DFT results

At the r²SCAN level, a Zn atom (bonded to 4 O at 1.96 to 2.01 Å) (the lower in coupling of 2 such) in amorphous gallium zinc oxide with an atomic Ga:Zn ratio of 1:5 (melt-quench model no. 7, without defects) (remark: such values missed their lab check; a learned potential made the glass) shows a zinc-67 quadrupolar coupling C_Q of -10.9 MHz and an EFG tensor asymmetry of 0.75.
According to HSE06 on r²SCAN geometries, a Zn atom (bonded to 4 O at 1.91 to 2.10 Å) in amorphous gallium zinc oxide with an atomic Ga:Zn ratio of 1:2 (melt-quench model no. 4, without defects) (remark: such values missed their lab check; a learned potential made the glass) has a zinc-67 quadrupolar coupling C_Q of 34.3 MHz.